First-principles data

compound; space group; case; method; remark; result
monoclinic HfO₂; P2₁/c; interstitial H neighboring La at the Hf position, net spin 1 μB at charge -1 and 0 μB at charge -2, in a metastable form at charge -1; DFT-r2SCAN; "one charge is never the lowest (negative U); this method missed its lab check"; "(−2/−1) double acceptor level above the valence band 1.79 eV; (−2/−1) double acceptor level below the conduction band 2.80 eV"
dissociation step *SiHN(CH₃)₂ → *N(CH₃)₂ + *SiH on the (110) facet of Mo; -; -; rev-vdW-DF2; -; "length of the breaking N-Si bond in the transition state 2.48 Å; imaginary frequency of the transition state (magnitude, rigid slab) 106 1/cm; net Bader charge on the adsorbate in the activated complex -0.54 e; ZPE(TS) − ZPE(reactant state) -0.04 eV"
fluorinated monoclinic ZrO₂(001) at 7.5 bridging F per square nanometre, following adsorption of 7.5 HF per square nanometre; -; 1.07 nm² cell; r²SCAN+rVV10; a rebuilt layer, which a real surface needn't reach; "energy of the highest occupied electronic state in the slab's upper half, with the vacuum level at zero -8.04 eV; conduction band minimum of the slab's upper half relative to vacuum -3.64 eV"
α-cristobalite SiO2(101) with 4.9 single silanols per nm²; -; "C atom (in C6H20HfN3O3Sn; bonded to 3 H and N; C-N 1.45 Å; one of 4 alike) of the adsorbed product of the step Sn-O-H* + Hf(NMe2)4 → Sn-O-Hf(NMe2)3* + HNMe2 (earlier: SnCl4 binds at O-H and loses Cl as HCl, then H2O replaces the grafted group's Cl with OH, releasing HCl (three times)), coverage 0.61 per nm²"; PBEsol ΔSCF on r²SCAN+rVV10 geometries; "its lab check passed, but had no case like this; the product may have lower forms"; C 1s core-level binding energy (CLBE, from the surface's pre-adsorption vacuum level, aligned to one measured peak) 291.04 eV